DFT results

With rev-vdW-DF2, we obtain for the reaction MoCp2* + H* → Mo(Cp)* + CpH* on Mo(110) (remark: this method missed its lab check; the saddle is only one stage's, and another may be higher; DFT didn't follow the whole path) an Ea relative to separately adsorbed reactants of 1.66 eV.
With optB88-vdW//rev-vdW-DF2, we obtain for AlCl₃* + CuI* -> AlCl₃I* + Cu* on Al-terminated θ-CuAl₂ (001) (remark: this method puts whole depositions too far uphill; the surface itself rearranges) a reaction energy for separately adsorbed reactants and products of 0.37 eV.
Calculations on monoclinic ZrO₂ (P21/c) alloyed with Gd and Nb at 6.25% and 6.25% of the metal sites, respectively (zero stress, one Zr₂₈Gd₂Nb₂O₆₄ special quasirandom structure (SQS)) with GGA-PBEsol (remark: not checked against measurements) yield a relative energy with respect to the ferroelectric Pca2_1 phase of -43.5 meV per formula unit.
With HSE06 on r²SCAN geometries, we obtain for an H atom (of a hydroxyl; nearest O at 1.001 and 1.67 Å; its O has In at 2.09 Å (which has 5 O), Zn at 2.09 Å (4 O), In at 2.27 Å (6 O)) at interstitial H (charge +1; as a hydroxyl; nearest metals In at 2.4 Å, In at 2.7 Å, Zn at 2.8 Å, Ga at 2.8 Å and In at 2.9 Å) in InGaZnO₄ (amorphous) (remark: such values missed their lab check, which had only other elements; a learned potential made the glass) a ²H quadrupole coupling constant C_Q of 0.194 MHz and an EFG tensor asymmetry of 0.07.
Calculations on the reaction O-H* + Si2H6 → O-SiH2(SiH3)* + H2 on amorphous Si2N2O with 1.7 NH2, 3.4 OH and 3.4 NH per nm² (1.18 nm² cell, gas at 10 Pa) with transition-state theory on ωB97M-V//r²SCAN+rVV10 (remark: r2SCAN+rVV10 missed its lab check on sticking probabilities; its edge-sharing tetrahedra may be unusually reactive; one patch of a glass that a learned potential made; the slab has a lower form) yield a log10(r_net / s⁻¹) per site at 150 °C, competing reactions neglected of -11.7, a log10(r_net / s⁻¹) per site at 250 °C, competing reactions neglected of -9.3, a log10(r_net / s⁻¹) per site at 350 °C, competing reactions neglected of -7.7 and a log10(r_net / s⁻¹) per site at 450 °C, competing reactions neglected of -6.5.
Calculations on the Σ3 (111̄)/(1̄1̄5)[11̄0] asymmetric tilt GB in B1-TaC with r²SCAN (remark: not checked against measurements) yield a work of separation from the relaxed surface energies of the pristine crystal of 4.67 J/m² and a bulk cleavage energy on the grain boundary planes of 6.74 J/m².
With optB88-vdW//r²SCAN+rVV10, we obtain for the reaction Ru(EtCp)2 → C14H17Ru* + H* (by C-H scission; Ru(EtCp)2 = bis(ethylcyclopentadienyl)ruthenium) at a full inhibitor layer of diethyl disulfide (bound by Et2S2 → 2 C2H5S*; 2.5 per nm²), less one molecule per cell, on bare Ru(0001) (1.57 nm² cell) (remark: not checked against measurements) an ETS relative to the separated reactants of -0.63 eV, an activation energy from the adsorbed state of 0.63 eV, a change in transition-state energy due to the inhibitor (inhibited − uninhibited, most favorable site on each) of 1.05 eV and a reaction energy before product desorption, relative to the separated reactants of -1.45 eV.
With RPBE//r²SCAN+rVV10, we obtain for the reaction Mg(DME)* + 2 Cl* → Mg vacancy + MgCl2(DME)(g) (DME = 1,2-dimethoxyethane) at a top Mg atom (originally bonded to 5 Cl) on (101̄4) MgCl₂ surface (1.56 nm² slab cell) (remark: not checked against measurements) an E_des of the etch product of 0.97 eV.
With LDA on r²SCAN geometries, we obtain for 1/2[11̄1](110) slip in tetragonal tungsten disilicide (space group No. 139) (interlayer distance across the slip plane: 2.27 Å) (remark: not checked against measurements) a γus (normal relaxation only) of 2430 mJ/m².
Calculations on the gas-phase dissociative ionization e⁻ + BH(NEt2) → B(NEt2) + H⁺ + 2 e⁻ with r²SCAN-D4//ωB97X-D3(BJ) (remark: not checked against measurements) yield a thermochemical threshold Eth(0 K) of 16.85 eV.
Calculations on SiClI3 adsorbed on Si-terminated C49-TiSi2(021) (axes a < c < b) with r²SCAN+rVV10//rev-vdW-DF2 (remark: the same calculation in rev-vdW-DF2 missed its lab check on binding energies; some starts fell apart, so it may be short-lived) yield a harmonic ΔG_ads at 200 °C, 10 Pa of 0.77 eV, a harmonic ΔG_ads at 300 °C, 10 Pa of 1.04 eV and a harmonic ΔG_ads at 400 °C, 10 Pa of 1.30 eV.
Calculations on S substituting for Si at the coincidence interface of C54 TiSi2(001) with Si-terminated 3C-SiC(111) (one solute atom per 0.59 nm², matched at 3:7 surface cells, rotated by 10.7°, SiC strained by 1.6% and 1%, with a the shortest axis and c the longest) with GGA-PBEsol (remark: not checked against measurements; an idealized interface, with no sites tried inside the SiC) yield a ΔE_seg for the lowest-energy segregation site, bulk TiSi₂ substitutional reference (negative = attractive) of -0.34 eV.
With PBE0-D3(BJ)/SMD//B3LYP-D4 with no outer waters, we obtain for the binding of neutral C₃H₇NO₂ to [Ti(OH)₄(H₂O)₂] in water yielding [Ti(C₃H₆NO₂)(OH)₃(H₂O)] and 2 H₂O (ligand, in any protonation state: L-alaninate) (remark: not checked against measurements, and ωB97M-V/SMD's mean absolute error on binding constants is 8.1 log units) a log Keq at 25 °C of 9.0.
With rev-vdW-DF2, we obtain for the band of the Si-H stretch of SiH bonded to three Ge (one mode per cell) at the reacting site after the step Si-H* + Hf(NMe2)4 → Si-Hf(NMe2)3* + HNMe2 on H-terminated Si₀.₅Ge₀.₅(100)-(2×1) (one H per dimer atom) (1.2 nm² per periodic cell) (remark: one random arrangement of the alloy; the product may have lower forms) a harmonic normal-mode frequency of 2047 cm^-1.
With r²SCAN+rVV10, we obtain for SiH2I2 adsorbed on amorphous SiO2 with 4.1 OH per nm² (1.45 nm² cell) (remark: one patch of a glass that a learned potential made; the slab has a lower form) a shift in the slab cell's dipole moment caused by adsorption (positive end towards vacuum counted as positive) of -0.06 e Å, a ΔE_ZPE of adsorption of 0.01 eV and an entropy change upon adsorption within the harmonic approximation, T = 250 °C, p = 1 bar of -168 J/(mol K).
With B3LYP-D4/C-PCM with no outer waters, we obtain for aqueous [Co(H2PO4)(H2O)5]²⁺ (octahedral, singlet, ligand bound by 1 phosphoryl O, protonated at phosphoryl O ×2; ligand, in any protonation state: phosphate) a bond length from Co to the ligand's phosphoryl O of 1.882 Å, a shortest cobalt–water bond length of 1.915 Å and a Co–H2O bond length (max) of 1.935 Å.
Calculations on a suspended (110)-oriented film, 0.67 nm in thickness, of cubic rhodium (space group No. 225) (thickness: 5 atomic layers, adsorbate: F (ordered, top side only), coverage: 9.8 atoms/nm²) with PBEsol on rescaled r²SCAN geometries (remark: this method missed its lab check on elements' work functions) yield an electron work function W, mean of the top and bottom sides of 5.83 eV.
With r²SCAN+rVV10 on rescaled r²SCAN geometries, we obtain for the bound vacancy–hydrogen pair in cubic iridium (space group No. 225) (remark: not checked against measurements) a common logarithm of the vacancy content per matrix atom that puts half of the H in H–vacancy complexes at 100 °C of -13.1, a common logarithm of the vacancy content per matrix atom that puts half of the H in H–vacancy complexes at 400 °C of -7.4 and a common logarithm of the vacancy content per matrix atom that puts half of the H in H–vacancy complexes at 800 °C of -4.7.
With HSE06 on r²SCAN geometries, we obtain for a Zn atom (bonded to 4 O at 1.92 to 1.99 Å) in non-crystalline In-Zn oxide of metal composition In:Zn = 1:3 (pristine, quenched model 1) (remark: such values missed their lab check; a learned potential made the glass) a ⁶⁷Zn C_Q of 19.8 MHz.
Calculations on a Zn atom (neighbours O at 1.89, 1.90, 1.95 and 1.98 Å; nearest metal Zn at 2.70 Å; 2.35 Å from the defect) at an O vacancy (charge +2; the missing O was bonded to 2 In and 1 Zn; nearest metals In at 2.2 Å, Zn at 2.4 Å, In at 2.4 Å, In at 3.1 Å and Zn at 3.2 Å) in amorphous 2:1:1 indium-gallium-zinc oxide with LAK on r²SCAN geometries (remark: such values missed their lab check; a learned potential made the glass) yield a ⁶⁷Zn C_Q of -18.5 MHz and an EFG tensor asymmetry of 0.72.
With scalar-relativistic CCSD(T), we obtain for a single gas-phase pair of neutral Sc and Pt atoms (energies in the center-of-mass system, collision at zero impact parameter, lowest state found) (remark: not checked against measurements; lacks spin-orbit coupling, which matters here) a distance of closest approach at 1 eV of 1.657 Å, a distance of closest approach at 3 eV of 1.604 Å, a distance of closest approach at 10 eV of 1.482 Å, a distance of closest approach at 30 eV of 1.308 Å and a distance of closest approach at 100 eV of 1.074 Å.
With GGA-PBEsol, we obtain for H replacing O in the TiN(001) / a-HfO₂ / TiN(001) stack with 5.2 O atoms per nm² in excess (at interface 1, 2.6 Å away from the last atomic plane of the electrode, bonded to 1×Hf and 1×Ti, 8.6×10¹³ cm⁻²) (remark: one site in one model; the defect moves or rebonds away from this site; its own relaxation would lower it; not checked against measurements) a defect formation energy for electrons exchanged with the electrode Fermi level, with respect to H₂ and O₂ molecules of 2.56 eV.
With ωB97M-V//ωB97X-D3(BJ), we obtain for gaseous GaMe(NH2)2 (name: diamido(methyl)gallium) an IE_v of 8.98 eV.
Calculations on the reaction C2H4* → 2 CH2* on Al-terminated γ-TiAl(110) with r²SCAN+rVV10//rev-vdW-DF2 (remark: not checked against measurements; the slab's lower magnetic state isn't used) yield a reaction energy for separately adsorbed reactants and products of -1.14 eV.